Computed values

Calculations on FrOH·H$_{2}$O in Amm2 with r2SCAN shifted to the HSE06 gap yield a refractive index n (λ → ∞) of 1.63, an ε$_{inf}$ of 2.65, an index of refraction n for 589 nm light of 1.64, a birefringence Δn at long wavelengths of 0.035, a 589 nm birefringence of 0.035 and a constringence of 60.

With r2SCAN+rVV10 shifted to the HSE06 gap, we obtain for C$_{5}$H$_{3}$BrO$_{2}$ in Pna2$_{1}$ a refractive index n (λ → ∞) of 1.83, an ε$_{inf}$ of 3.33, an index of refraction n for 589 nm light of 1.89, a birefringence Δn at long wavelengths of 0.249, a 589 nm birefringence of 0.289 and a constringence of 16.